Calculated properties

formula	space group	case	theory	result
Cs2Nd2(SeO3)(TeO3)I4	P21/m	temperature: 300	Boltzmann equation in r2SCAN	mean lattice thermal conductivity in r2SCAN at 300 K 0.38 W/(m K); lattice thermal conductivity in its worst direction at 300 K by the Boltzmann equation in r2SCAN 0.23 W/(m K); ratio of the best direction's lattice thermal conductivity to the worst's at 300 K by the Boltzmann equation in r2SCAN 1.95; mean width of the phonons, as a share of their frequency, at 300 K by the Boltzmann equation in r2SCAN 6.80 %; share of the lattice thermal conductivity that is tunnelling between modes at 300 K by the Boltzmann equation in r2SCAN 40.00 %
tetragonal SnAuNi4Y5Sb4	I-4, no. 82	temperature: 300	Boltzmann equation in PET-MAD, on a structure that the potential relaxed and DFT didn't	mean lattice thermal conductivity at 300 K by the Boltzmann equation in a learned potential 2.81 W/(m K); lattice thermal conductivity in its best direction at 300 K by the Boltzmann equation in a learned potential 3.05 W/(m K); lattice thermal conductivity in its worst direction at 300 K by the Boltzmann equation in a learned potential 2.69 W/(m K); ratio of the best direction's lattice thermal conductivity to the worst's at 300 K by the Boltzmann equation in a learned potential 1.13; mean lattice thermal conductivity with one isotope of each element at 300 K by the Boltzmann equation in a learned potential 2.83 W/(m K); mean width of the phonons, as a share of their frequency, at 300 K by the Boltzmann equation in a learned potential 1.10 %